formula  system  theory  remark  result
Ta(NMe2)5 adsorbed on bare Ru(0001)  molecularly adsorbed at 0.99 per nm²  rev-vdW-DF2  the same calculation in r2SCAN+rVV10 missed its lab check; at best metastable, as a reacted form is lower in r2SCAN+rVV10  adsorption energy E_ads (negative = exothermic) -1.78 eV
GaMe3 adsorbed on α-cristobalite SiO2(101) with 4.9 single silanols per nm²  molecularly adsorbed at 0.61 per nm²  rev-vdW-DF2//r²SCAN+rVV10  the same calculation in r2SCAN+rVV10 missed its lab check  adsorption energy E_ads (negative = exothermic) -0.64 eV
Si2Cl6 adsorbed on AlN(0001), with NH2 on three in four of the top Al atoms and NH3 on the rest  coverage 1.00 per nm², intact  ωB97M-V//r²SCAN+rVV10  not checked against measurements; the slab has an unscreened polarization field; at best metastable, as a reacted form is lower in r2SCAN+rVV10  adsorption energy E_ads (negative = exothermic) -0.60 eV
CO on N/Mo(321) at an N precoverage of 10.8 atoms/nm²  slab area 1.11 × 10⁻¹⁴ cm² per cell  RPBE//rev-vdW-DF2  the same calculation in rev-vdW-DF2 missed its lab check on clean surfaces; the surface itself rearranges; the layer rearranges into a lower form than its reference; the search may have missed a lower arrangement of the layer  E_ads (negative if bound) -1.23 eV; change in adsorbate binding energy from the clean surface (positive = weakened, negative = strengthened) 0.37 eV
Si(nPr)Cl3 adsorbed on amorphous Si3N4 with 4.3 NH2 and 4.3 NH per nm²  coverage 0.86 per nm², intact  rev-vdW-DF2//r²SCAN+rVV10  not checked against measurements; one small patch, and a learned potential made the glass; the surface is metastable, as it has a lower form  adsorption energy E_ads (negative = exothermic) -0.63 eV
CH3Br on the γ-TiAl(110) surface terminated by Al  -  rev-vdW-DF2  this method missed its lab check  E_ads (negative if bound) -0.37 eV; formation energy relative to CH4(g), HBr(g) and H2(g) 0.39 eV
NH3 on fluorinated m-HfO2(001) (7.6 bridging F/nm²)  molecularly adsorbed at 0.95 per nm²  r²SCAN+rVV10  not checked against measurements; one of several forms of this termination; the surface is metastable, as it has a lower form  adsorption energy E_ads (negative = exothermic) -1.59 eV
CoCp2 adsorbed on Si(100)-(2×1), with one OH and one H on each dimer, and every OH on the same side of the row  molecularly adsorbed at 0.85 per nm²  rev-vdW-DF2//r²SCAN+rVV10  not checked against measurements; the gap nearly closes, so it's sensitive to the cell and method  adsorption energy E_ads (negative = exothermic) -0.60 eV